CaB2C6 [No. 42] / r2SCAN / net magnetic moment μ 0.00 μB/atom
CuCoSnS4 [No. 74] / r2SCAN / net magnetic moment μ 0.00 μB/atom
CsInBr3 [No. 14] / r2SCAN+rVV10 / volumetric mass density 4.00 g/cm3 / formation energy ΔE_cp relative to the most competing phases 43 meV atom⁻¹ / energy of cohesion 2.97 eV atom⁻¹
MnZrW2I12 [No. 10] / r2SCAN+U+rVV10 (remark: the magnetic order is undecided) / net magnetic moment μ 0.31 μB/atom
LiBa4Sb3O12 [No. 229] / HSE06 / calculated smallest valence-to-conduction band separation at the same k-point 3.58 eV
BNI [Aem2] / rev-vdW-DF2 / volumetric mass density 4.18 g/cm3 / formation energy ΔE_cp relative to the most competing phases 13 meV atom⁻¹
Na5AuBi2 [No. 140] / r2SCAN+rVV10 / net magnetic moment μ 0.00 μB/atom
Y3Fe2Al3O12 garnet / r2SCAN+U / bulk modulus B_0 178 GPa
La3Ti2N6 [No. 139] / PBE / volumetric mass density 6.15 g/cm3 / formation energy ΔE_cp relative to the most competing phases -61 meV atom⁻¹ / energy of cohesion 6.38 eV atom⁻¹ / density of states at the Fermi energy 0.27 per eV per atom
Sc7BCl12 [No. 148] / PBE / site magnetic moment (max.) 0.16 μ_B / magnetisation μ_0M 0.04 T / spin polarization ratio at the Fermi energy (absolute value) 18 % / FM stabilisation energy against the most favourable competing order 1 meV per magnetic atom
beta-trilithium nitride / r2SCAN+rVV10 / calculated energy band gap 1.76 eV [experimental value: Li3N (P6/mmm): band gap = 2.2 eV (300 K)]
SiB6 [R-3m] / PBE / shear modulus 50 GPa / modulus of elasticity 136 GPa [experimental value: SiB6 (orthorhombic, Pnnm): Young's modulus = 330 GPa]